* rutile TiO2 with 1 Hf for Ti in 8 formula units, (001) film at +2% biaxial strain, space group C2, the ideal rutile cell's axes a ≤ b: LDA (remark: the same calculation in r2SCAN+rVV10 missed its lab check; functionals disagree on how polar it is; the cell is polar, so this may be a frozen ferroelectric's response; r2SCAN+rVV10 missed a lab check of how strain shifts anatase's soft mode; undoped rutile TiO2 comes out much too soft) soft-mode frequency (E ∥ a) 29 1/cm, polar soft-mode frequency ωSM along b 29 1/cm, frequency of the soft mode polarized along c 92 1/cm, ratio of the soft-mode dielectric strength to the ionic permittivity along a 0.48, Δε_soft/ε_ion along b 0.48, soft-mode dielectric strength normalised to the sum over all polar phonons (E ∥ c) 0.39
* periodic stack of TiO2 and GeO2 (001) layers sharing one rutile lattice, 1 and 3 cation planes in turn, stress-free, space group Cmmm, the ideal rutile cell's axes a ≤ b: PBEsol (remark: the same calculation in r2SCAN+rVV10 missed its lab check; undoped rutile TiO2 comes out much too soft) soft-mode frequency (E ∥ a) 114 1/cm, polar soft-mode frequency ωSM along b 114 1/cm, frequency of the soft mode polarized along c 402 1/cm, ratio of the soft-mode dielectric strength to the ionic permittivity along a 0.31, Δε_soft/ε_ion along b 0.31, soft-mode dielectric strength normalised to the sum over all polar phonons (E ∥ c) 0.13
* rutile polymorph of TiO2, (100) film at +3% biaxial strain, space group Pnn2, the ideal rutile cell's axes: PBEsol (remark: the same calculation in r2SCAN+rVV10 missed its lab check; the cell is polar, so this may be a frozen ferroelectric's response; r2SCAN+rVV10 missed a lab check of how strain shifts anatase's soft mode; undoped rutile TiO2 comes out much too soft) soft-mode frequency (E ∥ a) 163 1/cm, polar soft-mode frequency ωSM along b 137 1/cm, frequency of the soft mode polarized along c 206 1/cm, ratio of the soft-mode dielectric strength to the ionic permittivity along a 0.96, Δε_soft/ε_ion along b 0.97, soft-mode dielectric strength normalised to the sum over all polar phonons (E ∥ c) 0.97
* RP-type layered perovskite Ba3Hf2O7, (001) film at +2% biaxial strain, space group Cmcm, the ideal Ruddlesden-Popper cell's axes a ≤ b: PBEsol (remark: the same calculation in r2SCAN+rVV10 missed its lab check; functionals give different space groups; r2SCAN+rVV10 missed a lab check of how strain shifts anatase's soft mode) soft-mode frequency (E ∥ a) 76 1/cm, polar soft-mode frequency ωSM along b 76 1/cm, frequency of the soft mode polarized along c 117 1/cm, ratio of the soft-mode dielectric strength to the ionic permittivity along a 0.43, Δε_soft/ε_ion along b 0.43, soft-mode dielectric strength normalised to the sum over all polar phonons (E ∥ c) 0.28